DFT results

| Compound | Symmetry | Functional | Result |
|---|---|---|---|
| Y3Pd2Al9 | Immm | DFT-r2SCAN | elastic stiffness constant C44 75.1 GPa; elastic stiffness constant C55 79.8 GPa; elastic stiffness constant C66 59.8 GPa |
| Nb₂Fe₃Al | P6₃/mmc | DFT-r2SCAN | elastic stiffness constant C11 333 GPa; elastic stiffness constant C12 97.3 GPa; elastic stiffness constant C13 78.0 GPa; elastic stiffness constant C33 306 GPa; elastic stiffness constant C44 59.1 GPa |
| Nb₂Pd₂Pt | Immm | DFT-r2SCAN | elastic stiffness constant C44 125 GPa; elastic stiffness constant C55 47.7 GPa; elastic stiffness constant C66 103 GPa |
| YPt₂B₂C | I4/mmm | DFT-r2SCAN | elastic stiffness constant C11 320 GPa; elastic stiffness constant C12 187 GPa; elastic stiffness constant C13 137 GPa; elastic stiffness constant C33 386 GPa; elastic stiffness constant C44 63.9 GPa; elastic stiffness constant C66 165 GPa |
| Cr3Sb(PO4)6 | P1 | r2SCAN+U | elastic stiffness constant C44 54.7 GPa; elastic stiffness constant C55 40.1 GPa; elastic stiffness constant C66 59.3 GPa; elastic stiffness constant C14 -6.0 GPa; elastic stiffness constant C15 -2.1 GPa; elastic stiffness constant C16 2.5 GPa |
| MgCd₂ZnTe₄ | I4̄ | r2SCAN+rVV10 | elastic stiffness constant C16 -0.1 GPa |
| CoFeAlS₄ | P4₁22 | DFT-r2SCAN | elastic stiffness constant C11 173 GPa; elastic stiffness constant C12 57.0 GPa; elastic stiffness constant C13 72.2 GPa; elastic stiffness constant C33 150 GPa; elastic stiffness constant C44 61.3 GPa; elastic stiffness constant C66 40.0 GPa |
| LaZnB₅O₁₀ | P2₁/c | DFT-r2SCAN | elastic stiffness constant C44 93.4 GPa; elastic stiffness constant C55 88.3 GPa; elastic stiffness constant C66 87.0 GPa; elastic stiffness constant C15 38.1 GPa; elastic stiffness constant C25 3.8 GPa; elastic stiffness constant C35 7.6 GPa |
| KAsO3 | P212121 | DFT-r2SCAN | elastic stiffness constant C11 62.3 GPa; elastic stiffness constant C12 17.1 GPa; elastic stiffness constant C13 12.1 GPa; elastic stiffness constant C22 41.0 GPa; elastic stiffness constant C23 10.2 GPa; elastic stiffness constant C33 34.3 GPa |
| ZnTeO₃ | Pbca | DFT-r2SCAN | elastic stiffness constant C11 93.7 GPa; elastic stiffness constant C12 73.6 GPa; elastic stiffness constant C13 25.7 GPa; elastic stiffness constant C22 155 GPa; elastic stiffness constant C23 29.8 GPa; elastic stiffness constant C33 65.3 GPa |
| Sr₂AsN₂ | C2/m | DFT-r2SCAN | elastic stiffness constant C11 99.0 GPa; elastic stiffness constant C12 11.0 GPa; elastic stiffness constant C13 31.4 GPa; elastic stiffness constant C22 67.0 GPa; elastic stiffness constant C23 18.6 GPa; elastic stiffness constant C33 38.1 GPa |
| Au3In2Sn2 | C2/m | DFT-r2SCAN | elastic stiffness constant C11 127 GPa; elastic stiffness constant C12 52.4 GPa; elastic stiffness constant C13 50.8 GPa; elastic stiffness constant C22 71.5 GPa; elastic stiffness constant C23 51.8 GPa; elastic stiffness constant C33 78.1 GPa |